Computed values

Al2O3(0001) (α phase, clean surface), surface Al atom (bonded to 3 O, and to I of the adsorbate; 0.4 Å above the adsorbate-free surface's top heavy atom; one of 3 alike) beside reacted HfI4 (split into HfI3 (on Al and O) and I (on Al)), areal coverage of 0.73 per square nanometer by PBEsol ΔSCF on r2SCAN+rVV10 geometries (remark: its lab check passed, but had no case like this; other products may be lower) => Al 2p3/2 CLS relative to the substrate component 0.42 eV